r²SCAN run on a-InGaZnO₄ model prepared by cooling at 3 K/ps, O atom (bonded to 2 In and 1 Ga; 3.86 Å from the defect) at interstitial H (charge -1; as a hydroxyl; nearest metals Ga at 2.4 Å, Zn at 2.6 Å, Ga at 2.6 Å, In at 2.7 Å and In at 2.9 Å) (remark: not checked against measurements; a learned potential made the glass; metals trap two of the electrons, and in HSE06 such forms are almost never as stable as charge +1; includes a lasting rearrangement of the glass; without the cell's charged background, about 0.2 eV higher per unit of positive charge; with the core hole its sign may differ) finished: initial-state ΔBE(O 1s) vs. the O mean in the defect-free film = -0.21 eV, initial-state O 1s core-level binding energy shift relative to the same atom in the defect-free structure = -0.05 eV